When an O atom (bonded to 2 In and 1 Ga at 1.81 to 2.13 Å) (the higher in coupling of 2 such) in amorphous phase of In-Ga-Zn-O with 2:2:1 cation stoichiometry (pristine, quenched model 3) is calculated with r2SCAN with semicore states (remark: such values missed their lab check; a learned potential made the glass), the ¹⁷O QCC (C_Q) is 5.74 MHz.
We ran r2SCAN on r2SCAN+rVV10 geometries on an unsupported 6-cation-layer HfO2 (001) slab cleaved from the monoclinic P21/c phase (2×1 cell, bare, doped with 1 Ti for Hf per 53 Å² cell, dopants in the second cation layer) (remark: not checked against measurements) and found that its dopant formation energy with rutile TiO2 as source and monoclinic HfO2 as sink is 0.122 eV per Ti and its vacuum-level step change ΔΔE_vac (doped minus undoped, dopant side minus opposite side) is 0.00 eV.
When the (011) twin boundary in monoclinic HfO2 is calculated with r²SCAN (remark: may depend on the cell's size), the shortest distance between two hafnium atoms is 3.26 Å, the minimum Hf-O distance is 1.99 Å and the shortest distance between two oxygen atoms is 2.47 Å.
We ran rev-vdW-DF2 on a (0 1 0) slab of PtSi (platinum silicide) in Pnma (axes: 5.7 × 3.6 × 6.0 Å) (remark: not checked against measurements) and found that its specific surface energy is 1.63 J/m².
We ran rev-vdW-DF2 on the reaction Ru(EtCp)2* → Ru(cyclo[C(CH2CH3)CCHCHCH])(EtCp)* + H* on Ru(10-15) precovered with 1.2 (EtCp) per nm² (lateral cell area: 1.69 nm²) (remark: this method missed its lab check on clean surfaces' barriers) and found that its transition-state energy relative to the gas-phase reactant is -2.09 eV and its E_TS(covered) − E_TS(clean), both relative to the gas phase is 0.42 eV.
When a Ga atom (bonded to 5 O at 1.84 to 2.21 Å) in low-density amorphous InGaZnO4 (5.24 g/cm³) (pristine, quenched model 1) is calculated with r²SCAN (remark: such values missed their lab check; a learned potential made the glass), the C_Q (e²qQ/h) of ⁷¹Ga is -17.2 MHz and the η (EFG) is 0.74.
We ran PBEsol on Mg on Al's site in Al3Ti in I4/mmm (the 4d Al site, D022 structure) (remark: not checked against measurements) and found that its formation energy above that of the most favorable Mg site, at the Al-rich extreme where the formation energy of a native defect falls to zero is 1.32 eV, its formation energy above that of the most favorable Mg site, at the Ti-rich extreme where the formation energy of a native defect falls to zero is 0.14 eV and its ΔE_f relative to the most stable Mg site (midpoint chemical potentials) is 0.14 eV.
When W in Im-3m ((110) top surface, current in that plane and perpendicular to [1-11], single crystal with fully diffuse surfaces) is calculated with r2SCAN + a Boltzmann size-effect model, the thin-film resistivity at 295 K and 5 nm thickness is 10.5 uOhm cm, the thin-film resistivity at 295 K and 10 nm thickness is 8.14 uOhm cm and the thin-film resistivity at 295 K and 20 nm thickness is 6.70 uOhm cm.
When an interstitial N atom (N_i) in α-quartz silica (charge +1, C1 symmetry, atom: the defect's N, with 1 O and 2 Si as neighbours) is calculated with r²SCAN, the Einstein frequency along the stiffest axis (all other atoms fixed) is 1183 1/cm, the single-atom vibrational frequency along the axis of intermediate stiffness with all other atoms frozen is 779 1/cm and the ν̃_E (softest axis, all other atoms fixed) is 462 1/cm.
We ran HSE06 on a Si dangling bond (backed by three Si) near the interface of SiO2 on Si0.75Ge0.25(001) strained to Si (0.8 Å into the Si0.75Ge0.25 from interface 2, total charge 0, reaction: Si• + H2 → Si-H + H) (remark: one path at one site in one model; the released atom ends up bonded, not free; an end point may not be fully relaxed; this method missed its lab check) and found that its forward barrier height is 1.09 eV.
When the aqueous reaction H2O2 + H16OSi10 (SMILES O[SiH]1[SiH]2[SiH2][SiH]3[SiH2][SiH]([SiH2]2)[SiH2][SiH]1[SiH2]3) → H2O + H16O2Si10 (SMILES O[SiH]1O[SiH]2[SiH2][SiH]3[SiH2][SiH]([SiH2]2)[SiH2][SiH]1[SiH2]3) (1 M undissociated species in pure water, implicit solvent only) is calculated with r2SCAN-D4/SMD//B3LYP-D4 (remark: checked against only a few measurements), the change in Gibbs energy on reaction at 25 °C is -487.7 kJ mol⁻¹.
We ran rev-vdW-DF2 on Ta(NH2)Cp2 adsorbed on N-terminated ε-TaN(10-11) and found that its maximum C–C bond distance in the adsorbate is 1.55 Å, its C-H bond length of the adsorbed species is 1.15 Å and its Ta-N bond length of the adsorbed species is 2.23 Å.
When the reaction [C7H5O2]* + MoCl5 → Cl* + [C7H5O2]MoCl4 at a full inhibitor layer of benzoic acid (bound by PhCOOH + NH2* → C7H5O2* + NH3; 4.3 per nm²), less one molecule per cell, on a-Si3N4 with an areal density of 4.3 per nm² for NH2 and 4.3 per nm² for NH (1.16 nm² slab cell, gas phase at 10 Pa) is calculated with transition-state theory on optB88-vdW//r2SCAN+rVV10 (remark: not checked against measurements; its edge-sharing tetrahedra may be unusually reactive; one patch of a glass that a learned potential made; the slab has a lower form; with estimated vibrations), the log10 of the rate constant from the adsorbed state in s⁻¹ at 400 °C is -4.9.
When a Hf substitutional on Zn (Hf_Zn) in ZnO (zinc oxide) (charge +2, atom: Zn with 4 O at 1.93 to 2.09 Å, 3.3 Å from the defect) is calculated with r2SCAN ΔSCF (remark: such values missed their lab check, which had only other elements), the Zn 2p XPS chemical shift relative to the defect-free host is 1.04 eV, the initial-state term of ΔE_B(Zn 2p) (defective minus perfect crystal) is 1.07 eV and the final-state term of the Zn 2p CLS (referenced to the defect-free bulk) is -0.03 eV.
When the metal with the most spin at an O vacancy (charge +1) in Ga2O3 in the amorphous phase is calculated with LAK on r2SCAN geometries (remark: not checked against measurements; a learned potential made the glass; the isotropic part lacks core polarization; such forms are almost never the stable ones; some sites may ionize in a larger cell; some sites aren't minima in HSE06), the isotropic ⁶⁹Ga hyperfine coupling (mean over 35 sites where that is Ga) is 2776 MHz, the isotropic ⁶⁹Ga hyperfine coupling (lowest of 35 sites where that is Ga) is 1100 MHz, the isotropic ⁶⁹Ga hyperfine coupling (highest of 35 sites where that is Ga) is 5475 MHz, the scatter (1σ) of the isotropic ⁶⁹Ga hyperfine coupling (over 35 sites where that is Ga) is 1073 MHz, the isotropic ⁶⁹Ga hyperfine coupling (mean over the 26 sites where it's bonded to 3 O) is 3052 MHz and the isotropic ⁶⁹Ga hyperfine coupling (mean over the 8 sites where it's bonded to 4 O) is 2016 MHz.
When gaseous Sn(NMe2)2 (name: bis(dimethylamido)tin) is calculated with ωB97M-V without VV10//ωB97X-D3(BJ), the electric dipole moment is 0.20 D.
We ran DD-PBE0 on H_i defect in amorphous In-Ga-Zn oxide, cation ratio In:Ga:Zn = 1:1:2 (sample size 32 (sites that can act as electron traps), Fermi level at E_C) (remark: a learned potential made the glass) and found that its fraction of sites where charge state +1 has the lowest formation energy is 84 % and its fraction of sites where charge state -1 has the lowest formation energy is 16 %.
We ran DD-r2SCAN on an interstitial As atom (As_i) in Si (silicon) (minimum-energy configuration at every charge state) and found that its defect relaxation volume for q = 0 is 19.8 Å3, its lowest (most negative or least positive) strain derivative of the formation energy among defect orientations, (001) biaxial tension, q = 0 is -158 meV/%, its biaxial strain coefficient of the defect formation energy ((001) plane, tensile positive), highest value over all orientations, charge state 0 is -153 meV/%, its strain derivative of the defect formation energy for uniaxial stress along [110] (tensile strain positive), charge state 0, minimum over defect orientations is -164 meV/% and its highest slope of formation energy vs. tensile strain among defect orientations, uniaxial stress along [110], charge 0 is 17 meV/%.
When the reaction RhCp(CO)2* + O* → Rh(cyclo[CCHCHCHCH])(CO)2* + OH* on Rh(211) is calculated with harmonic transition-state theory on RPBE//rev-vdW-DF2 (remark: the barrier may be far too high, as the path may not begin at the reactant's lowest pose), the log10 k_b (s⁻¹ per site, unit coverages) at 300 °C is -2.4.
We ran HSE06 on r2SCAN geometries on heavily arsenic-doped 3C-SiC (F-43m, doping concentration 3.0×10²¹ cm⁻³, 6.25% Si-site substitution) (non-SOC calculation, ordered array of neutral impurities, host at its undoped r2SCAN lattice constants) (remark: this method missed its lab check) and found that its E_F − E_V is 3.130 eV, its optical effective mass of the conduction electrons is 0.404 m₀ and its plasma energy E_p without background dielectric screening is 3.21 eV.
When H interstitial in amorphous In-Ga-O (In:Ga = 1:2) (q = -1, hydroxyl with O–Ga = 1.89 Å and O–In = 2.10 Å, next O at 1.67 Å from H) is calculated with r²SCAN (remark: a learned potential made the glass; this method's wavenumbers just missed their lab check), the ω(O-H), harmonic stretch is 3121 1/cm, the O–H bond length is 0.996 Å and the net Bader charge of H is 0.63 e.
We ran LC-ωPBE-D3(BJ)/SMD//B3LYP-D4 on the aqueous cleavage of the Zr-O bond of ZrF3-OZr(OH)3 (a cluster model of ZrO2) by HF (3 further explicit waters, etchant at 1 mol/L, a path on which the metal first binds the new group) (remark: this method missed its lab check; another path, with a much lower barrier, may be taken instead; the metal has fewer neighbors than in many solids, so may react far more easily than its film; the metal may hold too few waters; ωB97M-V's barriers on metals are below measured ones; forms with a further bridge, which can be much lower, were left out) and found that its overall free-energy barrier ΔG‡ (25 °C, largest climb from the reactants or any earlier minimum) is 56.6 kJ mol⁻¹ and its log10 of the Eyring rate constant per bond (s⁻¹) at 25 °C and 1 M etchant is 2.9.
When the reaction chain-C6* → CCCCC* + C* on Al/Ir-terminated IrAl(110) (chain-C6: a chain of bare carbon atoms) is calculated with optB88-vdW//rev-vdW-DF2 (remark: not checked against measurements), the reaction energy at infinite separation of the adsorbed species is 0.72 eV.
We ran B2GP-PLYP-D3(BJ)//ωB97X-D3(BJ) on the gas-phase dissociative electron attachment e⁻ + MoO(Me-amd)2 → Mo(Me-amd)2⁻ (rearranged) + O (Me-amd: N,N'-dimethylacetamidinato) (remark: not checked against measurements; spin-contaminated) and found that its thermochemical onset at 0 K is 7.75 eV.
We ran HSE06-D3(BJ)//r2SCAN+rVV10 on the reaction GeH3(g) + H* → GeH4(g) (abstraction by a radical) at a surface Ge atom on H-terminated Ge(111) (lateral cell area of 1.25 nm²) (remark: not checked against measurements) and found that its reactant adsorption energy (negative if bound) is -0.27 eV, its reaction energy ΔE, separated reactants → separated products is -0.58 eV, its energy change from separated reactants to products still adsorbed on the surface is -0.82 eV and its E_des (product) is 0.23 eV.
When an O atom (bonded to 1 Ga and 2 Zn; 3.24 Å from the defect) at an O vacancy (charge +2; the missing O was bonded to 1 In, 2 Ga and 1 Zn; nearest metals Zn at 2.3 Å, In at 2.6 Å, Ga at 2.8 Å, Ga at 2.9 Å and Ga at 3.1 Å) in amorphous phase of In-Ga-Zn-O with 1:3:6 cation stoichiometry is calculated with HSE06 on r2SCAN geometries (remark: such values missed their lab check; a learned potential made the glass), the ¹⁷O QCC (C_Q) is 4.77 MHz.
When N(CH3)2-precovered Mo(110) (4.5 N(CH3)2 per nm²) with adsorbed SiH4 (lateral cell area: 1.12 nm²) is calculated with optB88-vdW//rev-vdW-DF2 (remark: the same calculation in rev-vdW-DF2 missed its lab check on clean surfaces; the layer rearranges into a higher form than its reference, and a lower one may exist; an adsorbed state may be short-lived; it may split as it lands), the E_ad (negative = bound) is -0.86 eV and the change in adsorption energy relative to the clean surface (positive = weaker binding) is 1.40 eV.
When polar orthorhombic (Pca21) HfO2 with La on 6.25% of the cation sites and compensating vacancies on 1.56% of the O sites ((111) film at -2% biaxial strain, one quasi-random Hf30La2O63 cell) is calculated with PBEsol (remark: not checked against measurements), the calculated energy band gap (counting any defect levels) is 3.51 eV.
When an interstitial Ga in organosilicate glass (SiCOH) with a methyl-to-Si ratio of 1 (q = 0, average of the lowest-energy sites of the cells) is calculated with r²SCAN (remark: this method missed its lab check; the glass is a bond-switching model), the nearest-neighbor distance of Ga is 2.69 Å.
We ran PBEsol + defect scattering theory on a Ge substitutional on Si (Ge_Si) in ZrSi2 (zirconium disilicide) in Cmcm (Si (4c), 1NN: Si, 2.39 Å) (remark: not checked against measurements) and found that its isotropic average of the dilute-limit defect resistivity per at.% is 0.314 μΩ cm per at.%.
We ran r2SCAN+rVV10 on Zr_W in free-standing monolayer 2H-WTe2 (remark: not checked against measurements) and found that its defect formation energy in the neutral charge state, with chemical potentials set by hcp Zr and bcc W is -1.76 eV.
When Mo on Si's site in 3C-SiC in F-43m (neutral, 2 unpaired electrons) is calculated with r²SCAN, the Mo–C interatomic distance (4 closest C neighbours) is 2.03 Å and the spring constant along the Mo–C axis for each of the 4 nearest C atoms is 11.8 eV/Å².